First-principles data

hydroxylated monoclinic ZrO2(-111), with 4.5 bridging OH per nm², surface Zr atom (bonded to 6 O, and to N of the adsorbate; 1.5 Å below the adsorbate-free surface's top heavy atom) beside the adsorbed product of the step O-Hf(NMe2)3* + H2O → O-Hf(NMe2)2(OH)* + HNMe2 (earlier: Hf(NMe2)4 binds at O-H and loses NMe2 as HNMe2), coverage 0.75 per nm² | PBEsol ΔSCF on r2SCAN+rVV10 geometries (remark: its lab check passed, but had no case like this; its calibration, in a metal, may not carry over; the product may have lower forms; less sure for a transition metal in a compound) | Zr 3d5/2 binding energy (referenced to the vacuum level of the adsorbate-free surface, calibrated to one measured line) 185.70 eV